Computed values

DFT (PBEsol) predicts that Ge5Sn in R32 has a D_calc of 6.766 g cm⁻³, a nearest-neighbor distance averaged over all atoms of 2.927 Å, a unit-cell parameter a of 5.218 Å, a c lattice constant of 15.05 Å and a mean distance d_avg of the 12 nearest atoms from the Ge site of 3.034 Å.
rVV10 predicts that MgGe2SnO5 in P3m1 has a D_calc of 4.508 g cm⁻³, a nearest-neighbor distance averaged over all atoms of 2.057 Å, a unit-cell parameter a of 3.253 Å and a mean distance d_avg of the 3 nearest atoms from the Mg site of 1.882 Å.
DFT (r2SCAN) predicts that KSn2 in Fd-3m has a D_calc of 4.910 g cm⁻³, a nearest-neighbor distance averaged over all atoms of 3.394 Å, a unit-cell parameter a of 9.078 Å and a mean distance d_avg of the 6 nearest atoms from the Sn site of 3.210 Å.
In the lab, GaTe (monoclinic, C2/m) shows a density of 5.44 g/cm³. PBE+D3(BJ) gives gallium monotelluride in P6_3mc a D_calc of 5.483 g cm⁻³, a nearest-neighbor distance averaged over all atoms of 2.563 Å, a unit-cell parameter a of 4.078 Å, a c lattice constant of 33.19 Å and a mean distance d_avg of the 3 nearest atoms from the Te site of 2.680 Å.
DFT (PBEsol) gives Mg3Cu5S7Se in P3m1 a D_calc of 3.733 g cm⁻³, a nearest-neighbor distance averaged over all atoms of 2.288 Å, a unit-cell parameter a of 3.773 Å, a c lattice constant of 25.04 Å and a mean distance d_avg of the 4 nearest atoms from the Cu site of 2.284 Å.
DFT (PBE) gives MgCdHf2O6 in R3 a D_calc of 7.775 g cm⁻³, a nearest-neighbor distance averaged over all atoms of 2.079 Å, a unit-cell parameter a of 5.470 Å, a c lattice constant of 14.58 Å and a mean distance d_avg of the 6 nearest atoms from the Hf site of 2.111 Å.
DFT (PBEsol) predicts that SrPbTi2O6 in P4/mmm (P4/mmm order with 33% unlike pairs) (remark: doubtful: the cell's symmetry or starting geometry may have kept it from a lower structure) has a D_calc of 6.751 g cm⁻³ and a nearest-neighbor distance averaged over all atoms of 2.113 Å.
PBE+D3(BJ) predicts that Hf3SnSe8 in P-3m1 has a D_calc of 7.223 g cm⁻³, a nearest-neighbor distance averaged over all atoms of 2.680 Å, a unit-cell parameter a of 3.743 Å, a c lattice constant of 24.37 Å and a mean distance d_avg of the 3 nearest atoms from the Se site of 2.680 Å.